Within DFT (r2SCAN), interstitial Br in Cu (Fm-3m) (most stable site, Br next to 6 Cu, host Cu displaced off the lattice sites) is found to have a Br LVM energy (lowest of 3 modes, fixed host) of 23 meV, a Br LVM energy (middle of 3 modes, fixed host) of 23 meV and a highest vibrational mode energy ħω of Br (host atoms fixed) of 29 meV.